Calculated properties

## amorphous Al2O3 on amorphous InGaZnO4, O vacancy with 2 N in place of 2 O beside it (charge +3; spin moment 1 μB; 0.5 Å into the amorphous Al2O3 from the interface; nearest its centre are N at 0.7 Å, N at 1.1 Å and Al at 2.0 Å) in a stack
PBEsol on HSE06 geometries results
remark: atoms' shifts narrowly missed their lab check; one small model of the interface; includes a wider rearrangement of the stack; an unsure alignment; atoms move off their sites
defect-induced O 1s BE shift in the initial-state approximation (one atom, 4.2 Å from the defect center): 0.95 eV